{"formula": "In4PdY", "sg": "#63", "xc": "r2SCAN", "permittivity at 633 nm (ε1)": -7.5, "permittivity at 633 nm (ε2)": 31}
{"formula": "Ga2CuPtCa", "sg": "#129", "xc": "r2SCAN", "permittivity at 633 nm (ε1)": -13, "permittivity at 633 nm (ε2)": 13}
{"formula": "Bi2BaAs2", "sg": "#166", "xc": "r2SCAN+rVV10", "permittivity at 633 nm (ε1)": 8.9, "permittivity at 633 nm (ε2)": 13}
{"formula": "CuPdTi2", "sg": "#139", "xc": "r2SCAN", "permittivity at 633 nm (ε1)": -5.5, "permittivity at 633 nm (ε2)": 13}